{"compound": "wolframite indium tantalate", "system": "electrons as charge carriers", "method": "r2SCAN with spin–orbit coupling", "Seebeck coefficient at 600 K (doping 1e+18 per cm³) [μV/K]": -689, "Seebeck coefficient at 600 K (doping 1e+19 per cm³) [μV/K]": -491, "Seebeck coefficient at 600 K (doping 1e+20 per cm³) [μV/K]": -297, "Seebeck coefficient at 600 K (doping 1e+21 per cm³) [μV/K]": -141}